Computed values

HSE06 gives Ge₃Sn₂SiN₈ (Pm) (remark: doubtful: it includes the strain energy of another functional's geometry) a ΔH_mix relative to Ge₃Si₃N₈ (P6̄) and Ge₃Sn₃N₈ (P6̄) of 55.00 meV atom⁻¹. PW91 gives Ge₃SnSi₂N₈ (Pm) (remark: doubtful: it includes the strain energy of another functional's geometry) a ΔH_mix relative to Ge₃Si₃N₈ (P6̄) and Ge₃Sn₃N₈ (P6̄) of 63.77 meV atom⁻¹.